Computed values

Q: What does r2SCAN+rVV10 give for CuCdOHCl2 (space group P-3m1)?
A: The G is 13 GPa and the E-modulus is 34 GPa.